{"formula": "Co(Me-amd)2/SiH4 thermal ALD process for CoSi on the Co/Si-terminated CoSi(100) surface", "case": "doses: 10 Pa for 2 s then 100 Pa for 10 s, with 5 s purges, Me-amd: N,N'-dimethylacetamidinate", "xc": "a mean-field microkinetic model on rev-vdW-DF2 (worse than guessing on published processes)", "remark": "this model missed its lab check; growth from the precursor alone may be false; the precursor already loosens a ligand as it lands; the model has no sink for the precursor's carbon, so any that stays limits growth; by-products leave only because the model's crowding weakens their binding; unlimited, CVD-like growth from an endless supply of gas, off the film's composition, with solid C favoured; the amount may depend on the film's assumed reach", "net per-cycle Co growth at 200 °C [atoms/nm²]": 3700, "net per-cycle Si growth at 200 °C [atoms/nm²]": 7400}
{"formula": "thermal ALD of CoSi2 on Si-terminated CoSi2(111) from Co(Me-amd)2, then Si2H6", "case": "doses: 10 Pa for 2 s then 100 Pa for 10 s, with 5 s purges, Me-amd: N,N'-dimethylacetamidinate", "xc": "a mean-field microkinetic model on RPBE//rev-vdW-DF2 (worse than guessing on published processes)", "remark": "this model missed its lab check; growth from the precursor alone may be false; the precursor already loosens a ligand as it lands; the model has no sink for the precursor's carbon, so any that stays limits growth; self-limited growth; the amount may depend on the film's assumed reach", "net per-cycle Co growth at 400 °C [atoms/nm²]": 22, "net per-cycle Si growth at 400 °C [atoms/nm²]": 44}